Computed values

Formula, Case, Functional, Remark, Initial-state O 1s binding-energy shift (relative to its element's mean in the defect-free film) [eV], Initial-state O 1s binding-energy shift (relative to the same atom without the defect) [eV]
low-density amorphous InGaZnO₄ (5.24 g/cm³), "O atom (bonded to 2 In and 1 Ga; 3.35 Å from the defect) at an O vacancy (charge 0; the missing O was bonded to 1 In, 1 Ga and 1 Zn; nearest metals Ga at 1.5 Å, Zn at 1.7 Å, In at 2.3 Å, Zn at 3.0 Å and Zn at 3.2 Å)", r²SCAN, not checked against measurements; a learned potential made the glass; the structure isn't a minimum in HSE06; with the core hole its sign may differ, 0.59, -0.08